Relaxed structures from a DFT study of the reaction OH* + EtOH → OEt* + H2O (surface group's replacement) on α-cristobalite SiO2(101) with 4.9 single silanols per nm²

They can include metastable forms, forms that only their symmetry keeps from distorting, and reference structures, such as a clean host or a free molecule. Many lattices were held, and may come from another functional. Learned potentials proposed many of the starting structures, and made any amorphous part.

A slab (2 C, 22 H, 65 O and 32 Si atoms), relaxed in r2SCAN+rVV10 with the first 40 atoms held:
121
Lattice="12.8567 0 0 -2.0524 12.6918 0 0 0 25" pbc="T T F"
H 7.08 2.814 6
H 3.353 5.987 6
H -0.375 9.16 6
H 8.755 12.333 6
H 1.73 0.184 6.474
H 10.859 3.357 6.474
H 7.132 6.53 6.474
H 3.405 9.703 6.474
O 5.86 1.102 7.332
O 2.133 4.275 7.332
O 11.262 7.448 7.332
O 7.535 10.621 7.332
Si 6.589 2.542 7.355
Si 2.862 5.715 7.355
Si -0.866 8.888 7.355
Si 8.264 12.061 7.355
Si 2.254 0.295 7.843
O 9.267 0.518 7.774
Si 11.383 3.467 7.843
O 5.539 3.691 7.774
Si 7.656 6.64 7.843
O 1.812 6.864 7.774
Si 3.929 9.813 7.843
O 10.941 10.037 7.774
O 0 2.816 7.898
O 9.129 5.989 7.898
O 5.402 9.162 7.898
O 1.675 12.335 7.898
Si 5.232 0.017 8.345
O 2.383 1.84 8.29
Si 1.505 3.19 8.345
O 11.512 5.013 8.29
Si 10.634 6.363 8.345
O 7.785 8.186 8.29
Si 6.907 9.536 8.345
O 4.058 11.358 8.29
O 7.806 2.577 8.414
O 4.078 5.75 8.414
O 0.351 8.923 8.414
O 9.481 12.096 8.414
Si 5.38 4.894 8.85
Si 9.107 1.72 8.852
O 10.408 2.677 8.866
O 6.681 5.851 8.865
Si 1.651 8.064 8.852
O 2.952 9.022 8.866
Si 10.779 11.237 8.852
O -0.773 12.191 8.867
O 5.223 0.653 9.829
O 1.531 3.83 9.824
O 10.661 7.009 9.822
O 6.917 10.185 9.824
O 5.203 4.315 10.346
O 1.466 7.465 10.342
O 10.565 10.657 10.344
O 8.927 1.147 10.354
O 0.079 2.165 11.242
O 9.199 5.349 11.233
O 5.448 8.537 11.237
Si 4.563 0.45 11.288
Si 0.86 3.586 11.267
Si 9.987 6.765 11.26
Si 6.25 9.942 11.268
O 1.734 11.721 11.317
O 3.571 1.672 11.628
O -0.167 4.795 11.586
O 8.965 7.971 11.59
O 5.239 11.152 11.629
Si 9.416 1.367 11.884
Si 5.676 4.551 11.877
Si 1.939 7.689 11.876
Si 11.06 10.858 11.875
O 10.881 0.753 12.143
O 7.142 3.928 12.147
O 3.41 7.079 12.139
O -0.332 10.222 12.083
O 5.812 6.121 12.229
O 2.062 9.261 12.216
O 9.524 2.933 12.259
O -1.661 12.422 12.25
O 5.765 0.489 12.377
Si 12.435 1.117 12.381
O 2.003 3.618 12.408
Si 8.69 4.31 12.374
O 11.141 6.782 12.394
Si 4.952 7.48 12.372
O 7.413 9.955 12.394
Si 1.201 10.618 12.387
Si -0.39 5.916 12.737
Si 8.736 9.089 12.742
Si 5.021 12.311 12.735
O 8.361 0.588 12.836
Si 3.344 2.791 12.793
O 4.616 3.8 12.833
O 0.882 6.913 12.828
O 10.007 10.084 12.834
O -0.184 1.787 13.847
O 8.923 4.989 13.841
O 5.183 8.147 13.841
O 1.341 11.189 13.898
H 0.71 1.703 14.211
O 3.053 2.139 14.234
H 9.837 4.958 14.163
O -0.743 5.192 14.154
H 6.096 8.12 14.164
O 8.381 8.36 14.156
O 4.651 11.662 14.194
H 6.584 2.366 14.323
H -0.319 4.346 14.337
H 8.762 7.487 14.309
H 2.231 11.203 14.267
H 5.081 10.837 14.447
H 3.818 1.758 14.738
H 5.611 0.411 15.209
C 6.34 2.222 15.383
O 5.266 1.266 15.504
H 5.009 3.908 15.513
H 7.228 1.823 15.888
H 6.698 4.264 15.901
C 5.903 3.522 16.008
H 5.686 3.39 17.07

A slab (2 C, 22 H, 65 O and 32 Si atoms), relaxed in r2SCAN+rVV10 with the first 40 atoms held:
121
Lattice="12.8567 0 0 -2.0524 12.6918 0 0 0 25" pbc="T T F"
H 7.08 2.814 6
H 3.353 5.987 6
H -0.375 9.16 6
H 8.755 12.333 6
H 1.73 0.184 6.474
H 10.859 3.357 6.474
H 7.132 6.53 6.474
H 3.405 9.703 6.474
O 5.86 1.102 7.332
O 2.133 4.275 7.332
O 11.262 7.448 7.332
O 7.535 10.621 7.332
Si 6.589 2.542 7.355
Si 2.862 5.715 7.355
Si -0.866 8.888 7.355
Si 8.264 12.061 7.355
Si 2.254 0.295 7.843
O 9.267 0.518 7.774
Si 11.383 3.467 7.843
O 5.539 3.691 7.774
Si 7.656 6.64 7.843
O 1.812 6.864 7.774
Si 3.929 9.813 7.843
O 10.941 10.037 7.774
O 0 2.816 7.898
O 9.129 5.989 7.898
O 5.402 9.162 7.898
O 1.675 12.335 7.898
Si 5.232 0.017 8.345
O 2.383 1.84 8.29
Si 1.505 3.19 8.345
O 11.512 5.013 8.29
Si 10.634 6.363 8.345
O 7.785 8.186 8.29
Si 6.907 9.536 8.345
O 4.058 11.358 8.29
O 7.806 2.577 8.414
O 4.078 5.75 8.414
O 0.351 8.923 8.414
O 9.481 12.096 8.414
Si 9.11 1.723 8.844
O 10.409 2.68 8.865
Si 5.378 4.891 8.856
O 6.68 5.848 8.866
Si 1.648 8.065 8.853
O 2.956 9.017 8.868
Si 10.777 11.238 8.852
O -0.773 12.189 8.867
O 5.277 0.632 9.835
O 1.547 3.833 9.823
O 10.675 7.016 9.817
O 6.887 10.157 9.841
O 8.943 1.148 10.342
O 1.429 7.492 10.349
O 10.537 10.674 10.346
O 5.191 4.308 10.354
O 0.143 2.118 11.219
O 9.179 5.361 11.189
Si 9.993 6.76 11.249
Si 4.618 0.365 11.281
Si 0.895 3.553 11.266
O 5.496 8.508 11.348
Si 6.279 9.927 11.318
O 1.785 11.641 11.256
O 3.587 1.569 11.597
O -0.151 4.733 11.61
O 8.987 7.97 11.593
O 5.273 11.133 11.706
Si 9.45 1.404 11.857
Si 5.672 4.496 11.891
Si 1.914 7.668 11.884
Si 11.074 10.841 11.866
O -0.313 10.201 11.989
O 10.904 0.764 12.122
O 7.157 3.9 12.119
O 3.387 7.037 12.074
O 9.58 2.973 12.212
Si 8.697 4.319 12.339
O 5.769 6.059 12.287
O 2.04 9.218 12.316
O -1.645 12.398 12.283
O 5.775 0.406 12.415
Si 12.46 1.102 12.369
O 2.057 3.575 12.393
O 11.148 6.734 12.381
Si 4.914 7.424 12.407
O 7.476 9.964 12.403
Si 1.204 10.607 12.373
Si 3.366 2.687 12.748
Si -0.393 5.865 12.745
O 8.377 0.677 12.816
O 4.644 3.678 12.839
O 0.878 6.861 12.835
Si 8.776 9.073 12.763
Si 5.095 12.323 12.787
O 10.058 10.056 12.851
O -0.176 1.811 13.823
O 8.921 5.013 13.799
O 1.336 11.305 13.825
O 4.983 8.023 13.92
H 9.828 4.973 14.138
H 3.314 1.023 14.243
H 0.728 1.765 14.169
O 3.024 1.943 14.157
O -0.751 5.142 14.161
O 8.44 8.336 14.172
H -0.422 4.243 14.286
H 8.712 7.415 14.264
H 5.861 8.209 14.278
O 5.009 11.676 14.278
H 1.902 10.791 14.467
H 3.856 10.487 14.874
H 6.158 1.483 15.016
H 3.28 9.085 15.009
O 3.112 9.997 15.281
H 8.316 0.235 15.353
C 5.299 12.428 15.482
C 6.252 0.724 15.797
H 5.293 0.21 15.906
H 5.399 11.682 16.274
H 6.474 1.234 16.738

A slab (2 C, 22 H, 65 O and 32 Si atoms), relaxed in r2SCAN+rVV10 with the first 40 atoms held:
121
Lattice="12.8567 0 0 -2.0524 12.6918 0 0 0 25" pbc="T T F"
H 7.08 2.814 6
H 3.353 5.987 6
H -0.375 9.16 6
H 8.755 12.333 6
H 1.73 0.184 6.474
H 10.859 3.357 6.474
H 7.132 6.53 6.474
H 3.405 9.703 6.474
O 5.86 1.102 7.332
O 2.133 4.275 7.332
O 11.262 7.448 7.332
O 7.535 10.621 7.332
Si 6.589 2.542 7.355
Si 2.862 5.715 7.355
Si -0.866 8.888 7.355
Si 8.264 12.061 7.355
Si 2.254 0.295 7.843
O 9.267 0.518 7.774
Si 11.383 3.467 7.843
O 5.539 3.691 7.774
Si 7.656 6.64 7.843
O 1.812 6.864 7.774
Si 3.929 9.813 7.843
O 10.941 10.037 7.774
O 0 2.816 7.898
O 9.129 5.989 7.898
O 5.402 9.162 7.898
O 1.675 12.335 7.898
Si 5.232 0.017 8.345
O 2.383 1.84 8.29
Si 1.505 3.19 8.345
O 11.512 5.013 8.29
Si 10.634 6.363 8.345
O 7.785 8.186 8.29
Si 6.907 9.536 8.345
O 4.058 11.358 8.29
O 7.806 2.577 8.414
O 4.078 5.75 8.414
O 0.351 8.923 8.414
O 9.481 12.096 8.414
Si 9.107 1.72 8.85
Si 10.776 11.238 8.85
O 10.408 2.677 8.865
Si 5.38 4.893 8.853
O 6.682 5.849 8.865
Si 1.651 8.066 8.858
O 2.955 9.02 8.866
O -0.772 12.187 8.868
O 5.264 0.639 9.83
O 1.541 3.812 9.834
O 10.666 7.003 9.823
O 6.91 10.181 9.826
O 8.924 1.142 10.347
O 10.521 10.673 10.34
O 5.198 4.322 10.355
O 1.453 7.515 10.365
O 0.105 2.109 11.228
O 9.212 5.317 11.218
O 5.493 8.487 11.239
Si 4.601 0.394 11.275
Si 0.88 3.534 11.276
Si 9.996 6.736 11.259
Si 6.265 9.911 11.277
O 1.754 11.673 11.272
O 3.588 1.61 11.59
O -0.147 4.735 11.614
O 8.971 7.932 11.601
O 5.234 11.096 11.66
Si 9.416 1.349 11.876
Si 5.671 4.523 11.892
Si 1.924 7.697 11.907
Si 11.049 10.828 11.861
O -0.336 10.186 11.977
O 10.883 0.723 12.116
O 7.147 3.915 12.141
O 3.403 7.091 12.123
O 9.533 2.913 12.264
O 5.777 6.084 12.292
O 2.025 9.252 12.344
O -1.655 12.383 12.294
O 5.773 0.415 12.391
Si 12.431 1.082 12.373
O 2.019 3.527 12.426
Si 8.697 4.29 12.368
O 11.156 6.739 12.386
Si 4.946 7.467 12.383
O 7.442 9.933 12.385
Si 1.171 10.621 12.369
Si -0.383 5.871 12.748
O 8.361 0.578 12.823
Si 3.37 2.702 12.775
O 4.628 3.724 12.834
O 0.887 6.869 12.836
Si 8.746 9.053 12.751
O 10.028 10.037 12.837
Si 5.05 12.261 12.77
O -0.216 1.781 13.833
O 8.926 4.983 13.829
O 5.131 8.17 13.84
O 1.304 11.257 13.856
H 0.984 12.156 13.999
H 0.671 1.719 14.212
O 3.115 1.952 14.184
H 9.838 4.955 14.157
O -0.749 5.155 14.166
H 6.036 8.205 14.184
O 8.391 8.329 14.165
H 6.564 2.214 14.253
H -0.378 4.279 14.325
H 8.723 7.433 14.3
H 4.621 10.717 14.338
O 4.853 11.651 14.267
H 3.916 1.66 14.714
H 5.56 0.274 15.172
C 6.362 2.062 15.32
O 5.256 1.145 15.475
H 5.096 3.789 15.54
H 7.252 1.617 15.778
H 6.813 4.088 15.826
C 6.004 3.37 15.979
H 5.845 3.239 17.052

A slab (2 C, 22 H, 65 O and 32 Si atoms), relaxed in r2SCAN+rVV10 with the first 40 atoms held:
121
Lattice="12.8567 0 0 -2.0524 12.6918 0 0 0 25" pbc="T T F"
H 7.08 2.814 6
H 3.353 5.987 6
H -0.375 9.16 6
H 8.755 12.333 6
H 1.73 0.184 6.474
H 10.859 3.357 6.474
H 7.132 6.53 6.474
H 3.405 9.703 6.474
O 5.86 1.102 7.332
O 2.133 4.275 7.332
O 11.262 7.448 7.332
O 7.535 10.621 7.332
Si 6.589 2.542 7.355
Si 2.862 5.715 7.355
Si -0.866 8.888 7.355
Si 8.264 12.061 7.355
Si 2.254 0.295 7.843
O 9.267 0.518 7.774
Si 11.383 3.467 7.843
O 5.539 3.691 7.774
Si 7.656 6.64 7.843
O 1.812 6.864 7.774
Si 3.929 9.813 7.843
O 10.941 10.037 7.774
O 0 2.816 7.898
O 9.129 5.989 7.898
O 5.402 9.162 7.898
O 1.675 12.335 7.898
Si 5.232 0.017 8.345
O 2.383 1.84 8.29
Si 1.505 3.19 8.345
O 11.512 5.013 8.29
Si 10.634 6.363 8.345
O 7.785 8.186 8.29
Si 6.907 9.536 8.345
O 4.058 11.358 8.29
O 7.806 2.577 8.414
O 4.078 5.75 8.414
O 0.351 8.923 8.414
O 9.481 12.096 8.414
Si 10.773 11.236 8.849
Si 9.11 1.721 8.851
O 10.409 2.678 8.865
Si 5.38 4.894 8.854
O 6.682 5.849 8.865
Si 1.65 8.065 8.856
O 2.953 9.022 8.866
O -0.772 12.184 8.869
O 5.233 0.614 9.848
O 1.542 3.83 9.824
O 10.674 7.014 9.817
O 6.931 10.186 9.821
O 10.496 10.656 10.328
O 8.942 1.151 10.356
O 5.202 4.332 10.359
O 1.463 7.484 10.352
O 0.156 2.111 11.236
O 9.228 5.321 11.2
O 5.472 8.516 11.217
Si 4.608 0.409 11.322
Si 0.89 3.556 11.27
Si 10.004 6.743 11.252
Si 6.273 9.922 11.264
O 1.765 11.694 11.398
O -0.164 4.735 11.606
O 8.968 7.931 11.594
O 5.261 11.128 11.63
O 3.622 1.64 11.66
Si 11.05 10.806 11.841
Si 9.45 1.367 11.881
Si 5.69 4.553 11.89
Si 1.932 7.684 11.892
O -0.347 10.133 11.911
O 10.919 0.754 12.126
O 7.162 3.935 12.133
O 3.415 7.086 12.126
O 9.548 2.93 12.269
O 5.81 6.12 12.271
O 2.031 9.241 12.297
O -1.642 12.361 12.252
O 5.809 0.445 12.415
Si 12.48 1.073 12.371
O 2.045 3.609 12.401
Si 8.712 4.307 12.361
O 11.16 6.75 12.382
Si 4.954 7.486 12.366
O 7.435 9.927 12.388
Si 1.128 10.583 12.404
Si -0.382 5.874 12.739
Si 8.746 9.048 12.747
Si 5.087 12.28 12.749
O 8.404 0.582 12.833
Si 3.378 2.779 12.794
O 0.896 6.859 12.827
O 10.026 10.033 12.833
O 4.646 3.783 12.852
O -0.13 1.747 13.836
O 8.946 5.022 13.811
O 5.166 8.206 13.818
O 1.013 11.111 13.914
H 9.856 4.981 14.143
H 0.781 1.708 14.165
O 3.041 2.122 14.235
O -0.748 5.162 14.161
H 6.073 8.176 14.159
O 8.389 8.315 14.157
O 4.851 11.602 14.223
H -0.362 4.294 14.328
H 8.706 7.41 14.271
H 4.882 10.637 14.264
H 1.621 11.766 14.32
H 3.677 1.496 14.636
H 3.449 12.47 15.033
O 4.616 0.096 15.305
H 0.161 12.225 16.274
H 2.41 11.209 16.643
C 2.28 12.298 16.635
H 2.783 1.065 16.975
C 0.861 12.672 16.984
H 5.047 0.05 17.336
H 0.615 12.307 17.983

A slab (2 C, 22 H, 65 O and 32 Si atoms), relaxed in r2SCAN+rVV10 with the first 40 atoms held:
121
Lattice="12.8567 0 0 -2.0524 12.6918 0 0 0 25" pbc="T T F"
H 7.08 2.814 6
H 3.353 5.987 6
H -0.375 9.16 6
H 8.755 12.333 6
H 1.73 0.184 6.474
H 10.859 3.357 6.474
H 7.132 6.53 6.474
H 3.405 9.703 6.474
O 5.86 1.102 7.332
O 2.133 4.275 7.332
O 11.262 7.448 7.332
O 7.535 10.621 7.332
Si 6.589 2.542 7.355
Si 2.862 5.715 7.355
Si -0.866 8.888 7.355
Si 8.264 12.061 7.355
Si 2.254 0.295 7.843
O 9.267 0.518 7.774
Si 11.383 3.467 7.843
O 5.539 3.691 7.774
Si 7.656 6.64 7.843
O 1.812 6.864 7.774
Si 3.929 9.813 7.843
O 10.941 10.037 7.774
O 0 2.816 7.898
O 9.129 5.989 7.898
O 5.402 9.162 7.898
O 1.675 12.335 7.898
Si 5.232 0.017 8.345
O 2.383 1.84 8.29
Si 1.505 3.19 8.345
O 11.512 5.013 8.29
Si 10.634 6.363 8.345
O 7.785 8.186 8.29
Si 6.907 9.536 8.345
O 4.058 11.358 8.29
O 7.806 2.577 8.414
O 4.078 5.75 8.414
O 0.351 8.923 8.414
O 9.481 12.096 8.414
Si 10.773 11.237 8.849
Si 9.107 1.72 8.851
O 10.408 2.677 8.864
Si 5.377 4.891 8.855
O 6.68 5.847 8.866
Si 1.652 8.07 8.861
O 2.958 9.019 8.865
O -0.774 12.186 8.867
O 5.282 0.632 9.837
O 1.525 3.825 9.827
O 10.661 7.002 9.825
O 6.94 10.169 9.825
O 10.498 10.664 10.332
O 8.922 1.15 10.351
O 5.175 4.311 10.352
O 1.471 7.546 10.384
O 0.065 2.151 11.235
O 9.179 5.335 11.216
O 5.464 8.502 11.228
O 1.712 11.662 11.187
Si 4.582 0.367 11.264
Si 0.857 3.567 11.269
Si 9.973 6.747 11.256
Si 6.253 9.919 11.255
O 3.577 1.595 11.567
O -0.153 4.783 11.607
O 8.951 7.953 11.586
O 5.242 11.134 11.574
Si 9.381 1.367 11.889
Si 5.63 4.51 11.895
Si 1.901 7.758 11.935
Si 11.013 10.848 11.854
O -0.377 10.202 11.978
O 7.114 3.927 12.141
O 10.848 0.755 12.157
O 3.379 7.171 12.211
O 9.494 2.932 12.274
O 5.722 6.077 12.275
O -1.7 12.408 12.251
O 5.709 0.345 12.433
Si 12.404 1.111 12.377
O 2.019 3.57 12.395
Si 8.66 4.31 12.369
O 11.124 6.754 12.394
Si 4.946 7.485 12.39
O 1.978 9.312 12.385
O 7.398 9.935 12.401
Si 1.119 10.69 12.352
Si 3.333 2.685 12.742
Si -0.401 5.905 12.75
Si 8.72 9.064 12.743
Si 5.025 12.236 12.744
O 8.309 0.588 12.814
O 4.593 3.702 12.839
O 0.852 6.924 12.847
O 9.987 10.063 12.836
O 1.171 11.53 13.729
O -0.201 1.795 13.836
O 8.889 5.025 13.82
O 5.254 8.177 13.838
H 3.206 0.956 14.146
O 3 1.906 14.13
H 6.174 8.104 14.141
H 0.71 1.747 14.164
H 9.79 4.964 14.171
O -0.741 5.18 14.169
O 8.365 8.319 14.15
H 5.318 10.605 14.212
O 4.859 11.455 14.173
H -0.387 4.294 14.31
H 8.716 7.428 14.278
H 1.65 11.15 14.531
H 2.967 8.759 14.875
H 0.487 9.048 15.136
H 3.423 10.922 15.355
O 2.557 10.633 15.691
C 2.54 9.192 15.785
C 1.113 8.747 15.981
H 1.068 7.658 16.057
H 3.166 8.888 16.631
H 0.693 9.178 16.893

A slab (2 C, 22 H, 65 O and 32 Si atoms), relaxed in r2SCAN+rVV10 with the first 40 atoms held:
121
Lattice="12.8567 0 0 -2.0524 12.6918 0 0 0 25" pbc="T T F"
H 7.08 2.814 6
H 3.353 5.987 6
H -0.375 9.16 6
H 8.755 12.333 6
H 1.73 0.184 6.474
H 10.859 3.357 6.474
H 7.132 6.53 6.474
H 3.405 9.703 6.474
O 5.86 1.102 7.332
O 2.133 4.275 7.332
O 11.262 7.448 7.332
O 7.535 10.621 7.332
Si 6.589 2.542 7.355
Si 2.862 5.715 7.355
Si -0.866 8.888 7.355
Si 8.264 12.061 7.355
Si 2.254 0.294 7.843
O 9.266 0.518 7.774
Si 11.383 3.467 7.843
O 5.539 3.691 7.774
Si 7.656 6.64 7.843
O 1.812 6.864 7.774
Si 3.929 9.813 7.843
O 10.942 10.037 7.774
O 0 2.816 7.898
O 9.129 5.989 7.898
O 5.402 9.162 7.898
O 1.675 12.335 7.898
Si 5.232 0.017 8.345
O 2.383 1.84 8.29
Si 1.505 3.19 8.345
O 11.512 5.013 8.29
Si 10.634 6.363 8.345
O 7.785 8.186 8.29
Si 6.907 9.536 8.345
O 4.058 11.358 8.29
O 7.806 2.577 8.414
O 4.078 5.75 8.414
O 0.351 8.923 8.414
O 9.48 12.096 8.414
Si 10.773 11.236 8.849
Si 9.11 1.72 8.852
O 10.41 2.678 8.866
Si 5.379 4.894 8.854
O 6.682 5.85 8.865
Si 1.65 8.065 8.856
O 2.953 9.022 8.866
O -0.773 12.185 8.87
O 5.232 0.615 9.848
O 1.542 3.831 9.824
O 10.674 7.014 9.818
O 6.932 10.188 9.82
O 10.495 10.655 10.328
O 8.943 1.15 10.356
O 5.202 4.332 10.36
O 1.465 7.488 10.355
O 0.153 2.116 11.238
O 9.225 5.325 11.203
O 5.473 8.52 11.219
Si 4.608 0.413 11.322
Si 0.889 3.56 11.27
Si 10.003 6.745 11.253
Si 6.275 9.926 11.263
O 1.766 11.698 11.404
O -0.164 4.741 11.605
O 8.969 7.936 11.594
O 5.262 11.132 11.628
O 3.623 1.646 11.659
Si 11.051 10.808 11.839
Si 9.451 1.368 11.88
Si 5.691 4.555 11.89
Si 1.934 7.689 11.895
O -0.345 10.135 11.909
O 10.919 0.755 12.128
O 7.161 3.936 12.135
O 3.416 7.091 12.13
O -1.64 12.364 12.245
O 9.548 2.932 12.266
O 5.811 6.122 12.268
O 2.031 9.246 12.303
O 5.812 0.452 12.413
Si 12.481 1.075 12.372
O 2.043 3.614 12.4
Si 8.711 4.308 12.362
O 11.16 6.752 12.384
Si 4.956 7.489 12.367
O 7.437 9.933 12.387
Si 1.127 10.587 12.408
Si -0.382 5.879 12.74
Si 8.748 9.054 12.746
Si 5.088 12.284 12.747
O 8.405 0.584 12.834
Si 3.377 2.784 12.793
O 0.897 6.863 12.828
O 10.028 10.037 12.834
O 4.644 3.789 12.853
O -0.128 1.742 13.839
O 8.945 5.018 13.814
O 5.172 8.207 13.82
O 1.005 11.115 13.918
H 9.856 4.977 14.145
H 0.784 1.706 14.164
O 3.041 2.126 14.233
O -0.746 5.167 14.162
H 6.081 8.18 14.156
O 8.387 8.322 14.157
O 4.848 11.607 14.221
H -0.348 4.306 14.337
H 8.713 7.421 14.278
H 4.879 10.642 14.263
H 1.611 11.771 14.326
H 3.68 1.499 14.629
H 3.45 12.474 15.006
O 4.624 0.112 15.287
H 0.183 12.384 16.361
C 2.317 12.353 16.636
H 2.393 11.26 16.662
C 2.987 0.114 17.034
H 2.911 1.204 17.008
H 5.133 0.081 17.299
H 0.711 12.47 18.049

A slab (2 C, 20 H, 64 O and 32 Si atoms), relaxed in r2SCAN+rVV10 with the first 40 atoms held:
118
Lattice="12.8567 0 0 -2.0524 12.6918 0 0 0 25" pbc="T T F"
H 7.08 2.814 6
H 3.353 5.987 6
H -0.375 9.16 6
H 8.755 12.333 6
H 1.73 0.184 6.474
H 10.859 3.357 6.474
H 7.132 6.53 6.474
H 3.405 9.703 6.474
O 5.86 1.102 7.332
O 2.133 4.275 7.332
O 11.262 7.448 7.332
O 7.535 10.621 7.332
Si 6.589 2.542 7.355
Si 2.862 5.715 7.355
Si -0.866 8.888 7.355
Si 8.264 12.061 7.355
Si 2.254 0.295 7.843
O 9.267 0.518 7.774
Si 11.383 3.467 7.843
O 5.539 3.691 7.774
Si 7.656 6.64 7.843
O 1.812 6.864 7.774
Si 3.929 9.813 7.843
O 10.941 10.037 7.774
O 0 2.816 7.898
O 9.129 5.989 7.898
O 5.402 9.162 7.898
O 1.675 12.335 7.898
Si 5.232 0.017 8.345
O 2.383 1.84 8.29
Si 1.505 3.19 8.345
O 11.512 5.013 8.29
Si 10.634 6.363 8.345
O 7.785 8.186 8.29
Si 6.907 9.536 8.345
O 4.058 11.358 8.29
O 7.806 2.577 8.414
O 4.078 5.75 8.414
O 0.351 8.923 8.414
O 9.481 12.096 8.414
Si 10.775 11.238 8.849
Si 9.108 1.72 8.853
O 10.409 2.677 8.864
Si 5.379 4.893 8.855
O 6.681 5.847 8.865
Si 1.65 8.066 8.855
O 2.955 9.02 8.867
O -0.772 12.186 8.868
O 5.268 0.625 9.839
O 1.535 3.828 9.826
O 10.669 7.009 9.82
O 6.926 10.176 9.824
O 10.522 10.662 10.337
O 8.93 1.156 10.355
O 5.186 4.331 10.359
O 1.445 7.51 10.361
O 0.117 2.122 11.229
O 9.201 5.328 11.201
O 5.463 8.512 11.232
Si 4.619 0.389 11.295
Si 0.873 3.556 11.266
Si 9.986 6.745 11.251
Si 6.256 9.928 11.266
O 1.75 11.679 11.287
O 3.609 1.615 11.601
O -0.165 4.747 11.605
O 8.96 7.944 11.584
O 5.245 11.137 11.609
Si 9.405 1.371 11.891
Si 5.658 4.54 11.897
Si 1.907 7.697 11.903
Si 11.029 10.832 11.862
O -0.358 10.181 12.006
O 10.878 0.761 12.139
O 7.135 3.937 12.136
O 3.387 7.101 12.13
O 9.519 2.938 12.274
O 5.763 6.105 12.287
O 1.998 9.252 12.342
O -1.679 12.388 12.276
O 5.766 0.394 12.432
Si 12.433 1.098 12.375
O 2.03 3.584 12.397
Si 8.683 4.313 12.363
O 11.141 6.749 12.385
Si 4.93 7.486 12.375
O 7.42 9.929 12.389
Si 1.153 10.632 12.365
Si -0.401 5.877 12.744
Si 8.728 9.051 12.746
O 8.35 0.598 12.831
Si 3.36 2.729 12.75
O 4.614 3.745 12.845
O 0.869 6.876 12.837
O 10.006 10.044 12.839
Si 5.062 12.248 12.785
O -0.175 1.793 13.832
O 8.91 5.041 13.808
O 5.117 8.198 13.832
O 1.249 11.382 13.804
H 0.741 1.769 14.147
O 3.02 1.983 14.16
H 9.812 4.985 14.159
O -0.757 5.158 14.162
H 8.667 7.383 14.237
H 6.02 8.212 14.182
O 8.391 8.305 14.153
H 4.785 10.583 14.24
O 4.937 11.536 14.23
H 3.412 1.108 14.279
H -0.408 4.27 14.308
H 0.043 10.009 14.814
C 0.837 10.737 15.029
H 2.433 9.286 15.095
C 2.011 10.081 15.716
H 0.4 11.52 15.656
H 2.793 10.816 15.921
H 1.691 9.639 16.664

A slab (2 C, 20 H, 64 O and 32 Si atoms), relaxed in r2SCAN+rVV10 with the first 40 atoms held:
118
Lattice="12.8567 0 0 -2.0524 12.6918 0 0 0 25" pbc="T T F"
H 7.08 2.814 6
H 3.353 5.987 6
H -0.375 9.16 6
H 8.755 12.333 6
H 1.73 0.184 6.474
H 10.859 3.357 6.474
H 7.132 6.53 6.474
H 3.405 9.703 6.474
O 5.86 1.102 7.332
O 2.133 4.275 7.332
O 11.262 7.448 7.332
O 7.535 10.621 7.332
Si 6.589 2.542 7.355
Si 2.862 5.715 7.355
Si -0.866 8.888 7.355
Si 8.264 12.061 7.355
Si 2.254 0.295 7.843
O 9.267 0.518 7.774
Si 11.383 3.467 7.843
O 5.539 3.691 7.774
Si 7.656 6.64 7.843
O 1.812 6.864 7.774
Si 3.929 9.813 7.843
O 10.941 10.037 7.774
O 0 2.816 7.898
O 9.129 5.989 7.898
O 5.402 9.162 7.898
O 1.675 12.335 7.898
Si 5.232 0.017 8.345
O 2.383 1.84 8.29
Si 1.505 3.19 8.345
O 11.512 5.013 8.29
Si 10.634 6.363 8.345
O 7.785 8.186 8.29
Si 6.907 9.536 8.345
O 4.058 11.358 8.29
O 7.806 2.577 8.414
O 4.078 5.75 8.414
O 0.351 8.923 8.414
O 9.481 12.096 8.414
Si 10.775 11.238 8.85
Si 9.107 1.72 8.853
O 10.409 2.677 8.864
Si 5.379 4.893 8.855
O 6.682 5.848 8.865
Si 1.65 8.067 8.855
O 2.955 9.02 8.867
O -0.773 12.188 8.868
O 5.265 0.63 9.837
O 1.533 3.827 9.826
O 10.667 7.008 9.821
O 6.926 10.178 9.823
O 10.529 10.662 10.338
O 8.927 1.152 10.354
O 5.185 4.332 10.359
O 1.448 7.511 10.361
O 0.102 2.13 11.231
O 9.198 5.33 11.207
O 5.462 8.51 11.226
Si 4.605 0.392 11.288
Si 0.866 3.559 11.266
Si 9.983 6.747 11.252
Si 6.252 9.927 11.263
O 1.725 11.688 11.265
O 3.6 1.62 11.599
O -0.166 4.757 11.602
O 8.958 7.947 11.585
O 5.237 11.133 11.605
Si 9.396 1.366 11.891
Si 5.655 4.541 11.898
Si 1.909 7.702 11.903
Si 11.03 10.838 11.865
O -0.358 10.191 12.025
O 10.869 0.757 12.143
O 7.13 3.937 12.141
O 3.387 7.104 12.137
O 9.511 2.933 12.272
O 5.762 6.106 12.289
O 2.005 9.259 12.333
O -1.683 12.395 12.274
O 5.753 0.392 12.425
Si 12.423 1.103 12.376
O 2.022 3.586 12.398
Si 8.679 4.311 12.366
O 11.138 6.754 12.386
Si 4.932 7.488 12.375
O 7.413 9.931 12.389
Si 1.159 10.637 12.358
Si -0.402 5.885 12.743
Si 8.725 9.056 12.744
O 8.337 0.592 12.828
Si 3.353 2.732 12.75
O 4.608 3.748 12.844
O 0.867 6.884 12.837
O 10 10.051 12.837
Si 5.045 12.244 12.778
O -0.185 1.796 13.833
O 8.912 5.032 13.813
O 5.134 8.206 13.828
O 1.31 11.39 13.79
H 0.729 1.766 14.152
O 3.014 1.991 14.162
H 9.816 4.979 14.159
O -0.757 5.163 14.161
H 8.68 7.397 14.248
H 6.038 8.196 14.175
O 8.385 8.312 14.152
H 4.857 10.561 14.228
O 4.892 11.526 14.22
H 3.411 1.119 14.295
H -0.405 4.276 14.306
H 1.957 9.85 15.02
C 1.272 10.706 15.057
H 0.258 10.325 15.227
H 2.682 12.064 15.935
C 1.681 11.673 16.139
H 0.975 12.506 16.208
H 1.7 11.17 17.108
